DFT results

* cubic Sr2TiRuO6 (space group Fm-3m, No. 225): r²SCAN fractional change in magnetic moment per fractional change in volume 0.24, bulk modulus (K) 192 GPa
* tetragonal Mg2ZnGa (space group P4/mmm, No. 123): r²SCAN Bader volume averaged over Mg sites 6.6 Å^3, Bader volume averaged over Zn sites 27.4 Å^3, Bader volume averaged over Ga sites 30.9 Å^3
* monoclinic Ba2Ag6InAl (space group C2/m, No. 12): r²SCAN Ba 5d partial density of states at the Fermi level per eV per Ba atom 0.56, Ag 4d partial density of states at the Fermi level per eV per Ag atom 0.040, In 5s partial density of states at the Fermi level per eV per In atom 0.041, In 5p partial density of states at the Fermi level per eV per In atom 0.71, Al 3p partial density of states at the Fermi level per eV per Al atom 0.66
* tetragonal Zr4IrCu (space group P4/mmm, No. 123): r²SCAN color coordinate L* 81, color coordinate a* 0.00, CIELAB b* 1, C* 1
* cubic NiCuZnGa (space group F-43m, No. 216): r²SCAN optical absorption per unit volume of a small spherical particle in water between 400 and 700 nm 20 μm²/μm³, optical absorption per unit volume of a small spherical particle in water between 700 and 1350 nm 5.1 μm²/μm³
* rhombohedral Cu3Mg2SbO6 (space group R-3c, No. 167): r2SCAN shifted to the HSE06 gap computed absorption onset energy minus bandgap 1.00 eV, threshold energy for direct absorption of 10 per micrometer 3.89 eV, direct optical absorption coefficient α at λ = 589 nm 0.00 per μm, ideal solar cell efficiency for a 0.5 μm thick absorber with direct absorption only 2.0 %
* monoclinic Fe2Rh3 (space group C2/m, No. 12): r²SCAN formation energy per atom -0.1 eV/atom
* LaAuSnS (space group R-3m): HSE06 computed band-gap energy (incl. SOC) 0.00 eV
* NiP2O6 (space group C2/c): r2SCAN+U electron DOS mass mde 17 m_0, effective density of states in the conduction band at 300 K 1.8e+21 per cm³, energy separation to the next conduction band of the same spin 0.00 eV, mh 9.2 m_0, hole density-of-states effective mass 6.8 m_0, effective density of states in the valence band at 300 K 4.4e+20 per cm³
* monoclinic Na4NiRuO6 (space group C2, No. 5): HSE06 computed lowest direct bandgap 2.04 eV
* Ir2GaB2 (space group I4/mmm): r²SCAN N(EF) including spin-orbit coupling 0.34 per eV per atom
* UTa2O8 (space group C2/m): r²SCAN formation energy per atom -3.1 eV/atom